Simulation summary

r2SCAN meta-GGA run on W2TeO9 (Imma), Imma order with 44% unlike pairs (remark: doubtful: it includes the strain energy of another functional's geometry) finished: energy relative to the Cmmm ordering = -6.242 meV per atom
DFT-LDA run on TaMo (I41/amd, No. 141) (remark: doubtful: it includes the strain energy of another functional's geometry) finished: energy relative to the Cmmm ordering = 4.417 meV per atom
r2SCAN meta-GGA run on NbW (R-3m, No. 166) (remark: doubtful: it includes the strain energy of another functional's geometry) finished: energy relative to the Cmmm ordering = 1.908 meV per atom
MACE-MPA-0 (machine-learned potential) run on GeSi3O8 (Imm2, No. 44) finished: energy relative to the Cmmm ordering = 2.239 meV per atom
r2SCAN meta-GGA run on HfTi3O8 (Immm, No. 71) (remark: doubtful: it includes the strain energy of another functional's geometry) finished: energy relative to the Cmmm ordering = 1.678 meV per atom